Computed values

Calculations on the (100) surface of InGaAlAs3 (Imm2) (4.1 Å film) with GGA-PBEsol yield a VBM depth below vacuum of 5.18 eV.
Calculations on the (11-20) surface of wurtzite GaP (P63mc) (9.7 Å film) with GGA-PBEsol yield a VBM depth below vacuum of 5.50 eV. Experimentally, GaP (F-43m) has an ionisation energy of 6.05 eV.
With HSE06@PBE, we obtain for the (11-20) rhombohedral YAlO₃ surface (R-3c) (5.3 Å thin film) a VBM depth below vacuum of 7.53 eV.
Calculations on the (100) surface of Ba2CdAs2 (Cmc21) (9.1 Å film) with PBE+D3 yield a VBM depth below vacuum of 3.41 eV.
Calculations on a freestanding sheet of rhombohedral SbI₃ (2-layer slab) with r²SCAN yield a VBM depth below vacuum of 6.25 eV.
With DFT-LDA, we obtain for a freestanding sheet of BiSbS₃ a VBM depth below vacuum of 5.95 eV.
Calculations on the (110) tetragonal ordered Mg₀.₅Zn₀.₅O surface (P4/mmm) (4.3 Å thin film) with HSE yield a VBM depth below vacuum of 5.64 eV.
Calculations on the (001) monoclinic Cd₂As₃I surface (C2/c) (11.7 Å thin film) with revPBE yield a VBM depth below vacuum of 4.68 eV.
With GGA-PBE, we obtain for the (010) monoclinic SrSnO₂ surface (P2₁/m) (8.9 Å thin film) a VBM depth below vacuum of 3.90 eV.
With HSE06@PBE, we obtain for the (010) cotunnite-type CaH₂ surface (Pnma) (7.1 Å thin film) a VBM depth below vacuum of 5.18 eV.
Calculations on the (010) monoclinic GaAl₅P₂As₄ surface (Cm) (6.0 Å thin film) with GGA-PBE yield a VBM depth below vacuum of 5.32 eV.
With optB88-vdW, we obtain for a (110) film of SrS (about 8 Å thick, with Sn for the outermost Sr) a VBM depth below vacuum of 5.40 eV.
With GGA-PBEsol, we obtain for the (100) orthorhombic TaNbO₅ surface (Pmn2₁) (7.7 Å thin film) a VBM depth below vacuum of 6.36 eV.
With PW91, we obtain for the (100) ferroelectric orthorhombic HfO₂ surface (10.6 Å thin film) a VBM depth below vacuum of 7.10 eV.
Calculations on the (10-10) wurtzite GaN surface (11.2 Å thin film) with HSE06@PBE yield a VBM depth below vacuum of 6.51 eV. Measurements on GaN (P63mc) find an ionisation energy of 7.5 eV (p-type; sum of electron affinity and band gap).
Calculations on a sheet of 4H-CdI2 (P63mc) (1 layer) with PBEsol+D3(BJ) yield a VBM depth below vacuum of 6.33 eV.
Calculations on a sheet of Ti2N2ClBr (Pmm2) (3 layers) with PBE+D3(BJ) (remark: doubtful) yield a VBM depth below vacuum of 5.57 eV.
Calculations on the (11-20) surface of MgCdTe2 (R3m) (7.0 Å film) with PBE+D3 yield a VBM depth below vacuum of 5.49 eV.
Calculations on a neutral Se vacancy (V(Se)) (site 4 of 4) in a sheet of GeSb₂Se₄ (28-atom host supercell) with rev-vdW-DF2 (remark: doubtful) yield a VBM depth below vacuum of 4.95 eV.
With r²SCAN, we obtain for the (100) orthorhombic In₂AlAs₂Sb surface (Imm2) (4.3 Å thin film) a VBM depth below vacuum of 5.33 eV.
With GGA-PBEsol, we obtain for a freestanding sheet of SnBiSbTe₄ a VBM depth below vacuum of 5.14 eV.
Calculations on a sheet of HfZrSe4 (C2/m) (1 layer) with DFT-LDA yield a VBM depth below vacuum of 5.73 eV.
Calculations on a sheet of WMoO6 (Pmc21) (2 layers) with GGA-PBE (remark: doubtful) yield a VBM depth below vacuum of 7.38 eV.
Calculations on the (001) tetragonal Sc₂GaN₃ surface (I4/mmm) (6.6 Å thin film) with r²SCAN yield a VBM depth below vacuum of 3.52 eV.